{"compound": "HCOOH adsorbed on bare monoclinic HfO2(-111)", "system": "coverage 0.76 per nm², intact", "method": "HSE06-D3//r²SCAN+rVV10", "remark": "at best metastable, as a reacted form is lower in r2SCAN+rVV10", "adsorption energy E_ads (negative = exothermic) [eV]": -1.66}
{"compound": "Mo(110) with adsorbed HCl and no other surface species or termination layer", "system": "coverage 0.89 per nm², intact", "method": "RPA@PBEsol//r²SCAN+rVV10", "remark": "not checked against measurements; at best metastable, as a reacted form is lower in r2SCAN+rVV10", "adsorption energy E_ads (negative = exothermic) [eV]": -0.23}